Simulation summary

gas-phase reaction MoOBr3 + NH3 → MoOBr2(NH2) + HBr by transition-state theory on r2SCAN-D4//PBE0-D3(BJ) (remark: not checked against measurements; the saddle lies below the separated products; the barrier from the reactants' complex may be much higher) → log10 of the pseudo-first-order rate constant in s⁻¹ at 100 Pa of co-reactant and 200 °C -3.3, log10 of the pseudo-first-order rate constant in s⁻¹ at 100 Pa of co-reactant and 300 °C -2.3, log10 of the pseudo-first-order rate constant in s⁻¹ at 100 Pa of co-reactant and 400 °C -1.6
amorphous Ga-Zn oxide (Ga:Zn = 1:1), O atom (bonded to 2 Ga and 1 Zn at 1.83 to 2.02 Å), defect-free, quenched sample 2 by LAK on r2SCAN geometries (remark: such values missed their lab check; a learned potential made the glass) → nuclear quadrupole coupling constant C_Q of ¹⁷O 4.34 MHz
Si0.5Ge0.5(100)-(2×1), with one H on each dimer atom, band of the bend of SiH bonded to two Ge and Si (4 modes per cell) at the reacting site before the step Si-H* + Hf(NMe2)4 → Si-Hf(NMe2)3* + HNMe2, 1.2 nm² cell by rev-vdW-DF2 (remark: one random arrangement of the alloy) → ω_harm (intensity-weighted mean) 585 1/cm
an O vacancy near the interface of Al2O3 on Al0.25Ga0.75N(0001), 1.1 Å into the amorphous Al2O3 from interface 1, the Ga face, (0001), of Al0.25Ga0.75N against Al2O3, at a site bonded to 2 Al + 1 Ga, Fermi level at the VBM of Al0.25Ga0.75N, against O2 molecules by DFT-r2SCAN (remark: one site in one model; a lower structure may be missing; not checked against measurements) → defect formation energy in charge state +2 1.81 eV
MgO (space group Fm-3m), Mn on Mg's site, charge +2, 3 unpaired electrons, no free-carrier scattering, 1e20 defects/cm³ by HSE06 (partly with r2SCAN force constants) + T-matrix and Boltzmann transport (remark: the same calculation in r2SCAN missed its lab check on dopants that give free carriers; leaves out scattering by the defect's spin or reorientation) → LTC at 300 K with the defect modelled solely by its mass difference ΔM 48.0 W/m-K
m-ZrO2, nearest-neighbor Nb_Zr–H_i pair, charge 0, C1 symmetry, atom: the defect's H, with 1 Nb, 2 O and 1 Zr as neighbours by DFT-r2SCAN → largest wavenumber from the one-atom partial Hessian (rest of the lattice frozen) 1889 1/cm, ν̃_E (intermediate-stiffness axis, all other atoms fixed) 1191 1/cm, Einstein wavenumber along the softest principal axis (all other atoms fixed) 948 1/cm
an O vacancy near the interface of amorphous Al2O3 on amorphous InGaZnO4, 5.1 Å into the amorphous InGaZnO4 from interface 1, at a site bonded to 2 Ga + 2 Zn by DFT-r2SCAN (remark: one site in one model; shallow levels aren't counted; includes a wider rearrangement of the stack; a lower structure may be missing) → lowest-formation-energy charge state across the whole amorphous InGaZnO4 band gap 2 e
wurtzite AlN containing 16.7 at.% gadolinium relative to total cations, (0001) film, equibiaxial strain -1%, one SQS realization (Al40Gd8N48), single polarization domain by DFT (LDA) (remark: not checked against measurements) → elastic stiffness coefficient c11 (Voigt notation) 316 GPa, elastic stiffness coefficient c12 (Voigt notation) 150 GPa, elastic stiffness coefficient c13 (Voigt notation) 124 GPa, elastic stiffness coefficient c33 (Voigt notation) 308 GPa, elastic stiffness coefficient c44 (Voigt notation) 83 GPa
amorphous Ta2O5 with 4.7 OH per 100 Å² of surface, reaction O-H* + Ru(tmm)(CO)3 → O-Ru(CO)3(tmm·H)* (Ru(tmm)(CO)3 = tricarbonyl(trimethylenemethane)ruthenium) at a full inhibitor layer of bis(dimethylamino)dimethylsilane (bound by SiMe2(NMe2)2 + H* → SiC4H12N* + C2H7N; 3.1 per nm²), 1.27 nm² supercell, gas pressure 10 Pa by transition-state theory on r2SCAN+rVV10 (remark: not checked against measurements; an upper limit; from a constrained structure, not a true saddle; one patch of a glass that a learned potential made; the final products' energy is unknown; the slab has a lower form; the true top may be higher; with estimated vibrations) → log10 of the site-normalized net reaction rate in s⁻¹ at 150 °C, with competing channels neglected -25.9, log10 of the site-normalized net reaction rate in s⁻¹ at 250 °C, with competing channels neglected -21.1, log10 of the site-normalized net reaction rate in s⁻¹ at 350 °C, with competing channels neglected -17.8
a-InGaZnO4 at a low density of 5.24 g/cm³, O atom (bonded to 2 Ga and 1 Zn; 2.84 Å from the defect) at interstitial H (charge -1; as H on metal; nearest metals Zn at 1.6 Å, In at 2.0 Å, Ga at 2.9 Å, Ga at 3.1 Å and In at 3.3 Å) by HSE06 on r2SCAN geometries (remark: such values missed their lab check; a learned potential made the glass; usually not the lowest form at this charge) → nuclear quadrupole coupling constant C_Q of ¹⁷O 4.76 MHz
pair of neutral Si and Ba atoms in vacuum, head-on approach along the lowest potential curve found, at the stated c.m. energy by scalar-relativistic r2SCAN (remark: not checked against measurements) → apsis of the collision at 1 eV 2.020 Å, apsis of the collision at 3 eV 1.892 Å, apsis of the collision at 10 eV 1.675 Å, apsis of the collision at 30 eV 1.427 Å, apsis of the collision at 100 eV 1.117 Å, apsis of the collision at 300 eV 0.815 Å
monoclinic P21/c HfO2, coherent with the (011) plane of the polar phase at +2% biaxial strain, in its own most stable orientation by HSE06 on r2SCAN+rVV10 geometries (remark: not checked against measurements) → relative energy with respect to the ferroelectric Pca2_1 film 51.0 meV per formula unit
tetragonal rutile SnO2, Ag_i by DFT-HSE06 (remark: a lower state may be missing; this method missed its lab check) → most positive stable charge state 3 e, lowest stable defect charge state 0.00 e
amorphous mixed oxide of indium, gallium and zinc in the atomic proportions 1:3:6, Zn atom (bonded to 4 O; 3.16 Å from the defect) at an O vacancy (charge +2; the missing O was bonded to 1 In and 3 Zn; nearest metals Zn at 2.2 Å, In at 2.4 Å, Zn at 2.8 Å, Ga at 3.0 Å and Zn at 3.0 Å) by DFT-r2SCAN (remark: not checked against measurements; a learned potential made the glass; without the cell's charged background, about 0.2 eV higher per unit of positive charge; with the core hole its sign may differ) → Zn 1s binding energy shift in the initial-state approximation, relative to the Zn mean in the pristine film 0.13 eV, Zn 1s binding energy shift in the initial-state approximation, relative to the same atom without the defect -0.10 eV
c-BN, Na_i, 1×10²⁰ cm⁻³ of defects in the +1 charge state, neglecting phonon-carrier scattering by HSE06 (partly with r2SCAN force constants) + T-matrix and Boltzmann transport (remark: the same calculation in r2SCAN missed its lab check on dopants that give free carriers; the defect's scattering is probably a little low) → drop in κ_lat at T = 300 K 62 %, additional thermal resistivity at 300 K 1.8 m K/kW
amorphous mixed oxide of indium, gallium and zinc in the atomic proportions 3:1:2, In atom (bonded to 6 O; 2.72 Å from the defect) at interstitial H (charge +1; as a hydroxyl; nearest metals Zn at 2.5 Å, In at 2.7 Å, Ga at 2.8 Å, Ga at 3.0 Å and In at 3.1 Å) by DFT-r2SCAN (remark: such values missed their lab check, which had only other elements; a learned potential made the glass; the structure isn't a minimum in HSE06) → C_Q (e²qQ/h) of ¹¹⁵In 159 MHz, asymmetry η_Q of the quadrupole coupling tensor 0.68
gas-phase ligand exchange between Si(CH3)4 and BH3 to form SiH(CH3)3 and BH2CH3 by transition-state theory with Eckart tunneling on PBE0-D3(BJ)//ωB97X-D3(BJ) (remark: not checked against measurements) → log10 rate constant (cm3 molecule-1 s-1, 100 °C, high-P limit) -18.8, log10 rate constant (cm3 molecule-1 s-1, 200 °C, high-P limit) -17.6, log10 rate constant (cm3 molecule-1 s-1, 300 °C, high-P limit) -16.9, log10 rate constant (cm3 molecule-1 s-1, 400 °C, high-P limit) -16.3
InAs, F_As, neutral, F relaxed off-center, resembling a vacancy-interstitial pair by r2SCAN + T-matrix and Boltzmann transport (remark: this method missed its lab check; the host's gap nearly or wholly closes in this functional; rough, as a distortion around the defect is nearly unstable) → κ_lat(300 K) at a defect concentration of 1×10¹⁷ cm⁻³ 24.1 W/m-K, 300 K lattice thermal conductivity at a defect density of 1E18 cm-3 23.1 W/m-K, κ_L at 300 K with 1 × 10¹⁹ defects/cm³ 18.0 W/m-K, phononic thermal conductivity at 300 K with 1 × 10²⁰ defects per cubic centimeter 8.91 W/m-K, κ_L at 300 K with 1 × 10²¹ defects/cm³ 3.47 W/m-K
cyclo[CH(SiCl)CHCHCHCH](a) → cyclo[CH(Si)CHCHCHCH](a) + Cl(a) step on a NiSi2(111) slab with Si termination by harmonic transition-state theory on rev-vdW-DF2 (remark: this method missed its lab check on barriers) → log₁₀ of the forward rate constant k_f (s⁻¹) at 200 °C 7.1, log₁₀ of the forward rate constant k_f (s⁻¹) at 300 °C 8.0, log₁₀ of the forward rate constant k_f (s⁻¹) at 400 °C 8.7, log10(k_rev/s⁻¹) at 300 °C, per site at unit coverages 7.4
Ta-doped 2H-MoS2 (P63/mmc, 12.5% of Mo sites substituted, 2.3×10²¹ cm⁻³), non-SOC calculation, bulk layered phase, ordered array of charge-neutral dopants, undoped lattice constants from r2SCAN+rVV10 by TASK on r2SCAN+rVV10 geometries (remark: not checked against measurements) → shift of the valence band maximum on doping, referenced to the host atomic cores 0.253 eV, retained spectral weight at the valence band maximum (VBM) 89 %, Ta contribution to the valence band maximum 8.7 %, CBM shift upon doping, with host-core alignment 0.087 eV, retained spectral weight at the conduction band minimum (CBM) 87 %, tantalum character of the conduction band edge 0.9 %
TiSi (space group Pnma), random distribution of silicon vacancies, 24% of Si sites, equivalent to 12.0 per 100 total lattice sites by DFT-PBEsol (remark: the lattice partly rebuilt itself on relaxing; a cell changed shape, which a film might not allow; not fully relaxed) → density 4.18 g cm⁻³, volume change relative to the perfect crystal with the same number of lattice sites (uncertainty at least 0.5 percentage points) -5.4 %
gaseous SnMe2, name: dimethyltin by B2GP-PLYP-D3(BJ)//ωB97X-D3(BJ) (remark: not checked against measurements) → vertical IE 7.99 eV, ionization energy (adiabatic) 7.66 eV, electron affinity (vertical) 0.62 eV, EA_adiab 0.71 eV, anion VDE 0.72 eV
AlF3/α-AlF3(01-12) with one AlF3 unit added, ligand transfer F* + Sn(acac)2 → acac* + SnF(acac), which hands acac to the added Al atom (originally bonded to 5 F), simulation cell with a 1.92 nm² cross-section parallel to the surface by r2SCAN+rVV10 → difference in zero-point energy between the transition state and the adsorbed state (TS minus adsorbed) -0.02 eV, zero-point contribution to the energy of the transition state above the separated reactants -0.02 eV, zero-point energy change upon adsorption prior to reaction 0 eV
gaseous Pt(CO)4⁺, doublet, cation of: tetracarbonylplatinum by ωB97X-D3(BJ) → r(Pt-C) (center to ligand) 2.020 Å, smallest C–Pt–C bond angle 94 degrees, largest C–Pt–C bond angle 150 degrees